[PET-OMAD-S (machine-learned potential)] CdZnS2 [P-4m2]: arithmetic mean of the Voigt and Reuss shear moduli = 24.40 GPa, Hill-averaged Young's modulus = 65.31 GPa, elastic stiffness c11 = 105.8 GPa, elastic stiffness c12 = 35.93 GPa, elastic stiffness c13 = 58.13 GPa, elastic stiffness c33 = 89.83 GPa
[PBEsol+D3(BJ)] GaBP2 [P3m1]: arithmetic mean of the Voigt and Reuss shear moduli = 78.69 GPa, Hill-averaged Young's modulus = 192.5 GPa, elastic stiffness c11 = 215.5 GPa, elastic stiffness c12 = 55.33 GPa, elastic stiffness c13 = 47.63 GPa, elastic stiffness c33 = 326.2 GPa
[GGA-PBEsol] CdF2 [P42/mnm]: arithmetic mean of the Voigt and Reuss shear moduli = 20.28 GPa, Hill-averaged Young's modulus = 56.36 GPa, elastic stiffness c11 = 87.37 GPa, elastic stiffness c12 = 77.41 GPa, elastic stiffness c13 = 76.58 GPa, elastic stiffness c33 = 154.6 GPa; vs lab value: CdF2 (Fm-3m): shear modulus = 33 GPa
[PET-OMAD-S (machine-learned potential)] Cu3Rh [Pm-3m]: arithmetic mean of the Voigt and Reuss shear moduli = 56.68 GPa, Hill-averaged Young's modulus = 153.9 GPa, largest normal-mode wavenumber at the simulation cell's Brillouin-zone center = 248.1 cm^-1, enthalpy of mixing ΔH_mix with respect to pure Fm-3m rhodium and Fm-3m copper = 62.59 meV/atom, Hill-averaged Poisson ratio = 0.357, polycrystalline longitudinal sound velocity = 5.006 km s⁻¹